First-principles data

We ran r2SCAN meta-GGA on Ni2SnSb in P-6m2 and found that its dip position in the reflection spectrum is 460 nm and its reflectivity at the dip is 43 %.
When Au5MnY3 in R-3 is calculated with r2SCAN meta-GGA, the mean Bader effective charge QB of Y is 1.82 e, the mean Bader effective charge QB of Mn is 0.87 e and the mean Bader effective charge QB of Au is -1.26 e.